Calculated properties

We ran PBEsol on RuFe3NbHf in R3m and found that its ΔH_f is -0.24 eV atom⁻¹. We ran r2SCAN on RbPoO3 in Pm-3m and found that its ΔH_f is -1.22 eV atom⁻¹. We ran r2SCAN on Ru2RhO6 in C2/m and found that its ΔH_f is -1.13 eV atom⁻¹. When Al3BiTe6 in P1 is calculated with r²SCAN+rVV10, the ΔH_f is -0.43 eV atom⁻¹. When LiBO2 (lithium metaborate) in Pna2_1 is calculated with r2SCAN, the ΔH_f is -2.56 eV atom⁻¹. Experimentally, LiBO2 (monoclinic, P21/c) has a formation enthalpy of -1019.2 kJ/mol, or -2.6408 eV/atom (298 K). When Ir5Ta2Si in I4/mmm is calculated with r2SCAN, the ΔH_f is -0.65 eV atom⁻¹. When Zn5Co4 in I4/mmm is calculated with r2SCAN, the ΔH_f is 0.02 eV atom⁻¹. When VRhS4 in Ima2 is calculated with r²SCAN+rVV10, the ΔH_f is -0.78 eV atom⁻¹. We ran r²SCAN+rVV10 on VScTe2 in P-3m1 and found that its ΔH_f is -0.98 eV atom⁻¹. We ran r2SCAN on HfZn3O5 in Pca2_1 and found that its ΔH_f is -2.31 eV atom⁻¹. When Ir5Ta3Sc2 in P2/m is calculated with r2SCAN, the ΔH_f is -0.78 eV atom⁻¹. When CoSi2Bi in P2_1/m is calculated with r²SCAN+rVV10, the ΔH_f is -0.27 eV atom⁻¹.